Within SevenNet-0 (machine-learned potential), Al4BSbAs4 [Imm2, orthorhombic] is found to have a compression modulus of 69 GPa.

Within r2SCAN, ordered AlAs0.25P0.75 [P-43m, cubic] is found to have a compression modulus of 87 GPa.

Na2Li4CdCl8 [I4/mmm, tetragonal] was studied in SevenNet-0+D3(BJ) (machine-learned potential), where its compression modulus equals 30 GPa.

Within PET-OMat-S (machine-learned potential), Co2Cu [I4/mmm, tetragonal] is found to have a compression modulus of 172 GPa.